Computed values

At the optB88-vdW//rev-vdW-DF2 level, CHCCC/Ru(10-15) (remark: the same calculation in rev-vdW-DF2 missed its lab check) shows a formation energy relative to CH4(g) and H2(g) of 4.72 eV.
At the HSE06 level, an O vacancy holding one H in amorphous InGaZnO4 of low density (5.24 g/cm³) (mean over sites, Fermi level at the conduction band minimum, against ½O2 and ½H2) (remark: a learned potential made the glass; not checked against measurements) shows a defect formation energy E^f[X^q] for q = +1 of 3.29 eV.
According to r²SCAN+rVV10//rev-vdW-DF2, [Mo(cyclo-CCHCHCHCH)(CO)2(NO)] adsorbed on the (321) surface of molybdenum (remark: the same calculation in rev-vdW-DF2 missed its lab check) has an E_f [Mo(s)/CH4(g)/H2O(g)/NH3(g)/H2(g) references] of 6.57 eV.
According to optB88-vdW//rev-vdW-DF2, CH3CNHCH2/Rh(111) (remark: the same calculation in rev-vdW-DF2 missed its lab check) has a ΔEf (vs. CH4(g), NH3(g), H2(g)) of 2.20 eV.
At the r2SCAN level, substitutional N on the O site in amorphous Ga-Zn-O (Ga:Zn = 5:1) (at an O site with original bond lengths of 1.81 and 1.84 Å (Ga–O) and 2.08 Å (Zn–O), EF at the CBM, relative to ½N2 and ½O2) (remark: a learned potential made the glass; not checked against measurements, and a related check on crystals missed; one site in one model) shows a defect formation energy E^f[X^q] for q = +1 of 6.37 eV and a defect formation energy E^f[X^q] for q = -1 of 3.55 eV.
According to RPBE//rev-vdW-DF2, CFC(O)O adsorbed on Cu(111) (remark: the same calculation in rev-vdW-DF2 missed its lab check) has a ΔEf [H2O(g)/CH4(g)/HF(g)/H2(g) reference] of 6.46 eV.
According to RPBE//rev-vdW-DF2, CH3NC(CH3)NCH/Ir(111) (remark: the same calculation in rev-vdW-DF2 missed its lab check) has a ΔEf (vs. CH4(g), NH3(g), H2(g)) of 5.70 eV.
At the r²SCAN+rVV10//rev-vdW-DF2 level, OH(ads) on CoSi2(111) with Si termination and a precoverage of 16.1 Si/nm² (cell cross-section 1.12 nm^2) (remark: the same calculation in rev-vdW-DF2 missed its lab check on clean surfaces) shows a formation energy relative to H2O(g) and H2(g) of -1.22 eV and a change in E_ads with respect to the pristine surface (positive = less strongly bound) of -0.39 eV.
According to optB88-vdW//rev-vdW-DF2, CH3CHCHC adsorbed on Al-terminated θ-CuAl2(001) (remark: the same calculation in rev-vdW-DF2 missed its lab check) has a formation energy relative to CH4(g) and H2(g) of 3.47 eV.
According to RPBE//rev-vdW-DF2, adsorbed cyclo[CH(SiI)CHCHCHCH] on the Si-terminated IrSi(011) surface (axes b < a < c) (remark: the same calculation in rev-vdW-DF2 missed its lab check) has a ΔEf [HI(g)/SiH4(g)/CH4(g)/H2(g) reference] of 4.98 eV.
At the r2SCAN level, a single H2O inserted into amorphous In-Ga-Zn oxide (1:2:1 cation ratio) as an intact molecule or an OH pair (at a site beside a void where it rests at charge 0 as two hydroxyls, with O bonded to Ga at 1.94 Å, Zn at 2.23 Å, In at 2.29 Å, and O bonded to Ga at 2.10 Å, Ga at 2.13 Å, Zn at 2.44 Å, Fermi level at the conduction band minimum, against water vapour) (remark: a learned potential made the glass; not checked against measurements, and a related check on crystals missed; without dispersion; one site in one model) shows a defect formation energy E^f[X^q] for q = 0 of -0.70 eV.
At the HISS level, Cl occupying the oxygen site in amorphous 2:3:1 In-Ga-Zn oxide (O site originally coordinated by two Ga (1.87, 2.04 Å) and two In (2.26, 2.41 Å), Fermi level at the CBM, relative to ½Cl2 and ½O2) (remark: a learned potential made the glass; not checked against measurements; one site in one model; may include the glass's own relaxation) shows a defect formation energy E^f[X^q] for q = +1 of 2.47 eV and a defect formation energy E^f[X^q] for q = -1 of 3.55 eV.
According to rev-vdW-DF2, NH2 adsorbed on Ni/Si-terminated NiSi(111) (remark: this method missed its lab check) has a formation energy relative to NH3(g) and H2(g) of -1.04 eV.
According to HSE06, Cl occupying the oxygen site in amorphous 1:1:4 In-Ga-Zn oxide (mean over sites, Fermi level at the conduction band minimum, against ½Cl2 and ½O2) (remark: a learned potential made the glass; not checked against measurements) has a defect formation energy E^f[X^q] for q = +1 of 1.49 eV.
At the rev-vdW-DF2 level, the SiH2OC(CH3)(CHC(CH3)(O)) surface species on Co(0001) (remark: this method missed its lab check) shows a ΔEf [CH4(g)/H2O(g)/SiH4(g)/H2(g) reference] of 2.44 eV.
According to RPBE//rev-vdW-DF2, CH3NC/C49-TiSi2(021) (Si-terminated, a < c < b) (remark: the same calculation in rev-vdW-DF2 missed its lab check) has a ΔEf (vs. CH4(g), NH3(g), H2(g)) of 3.52 eV.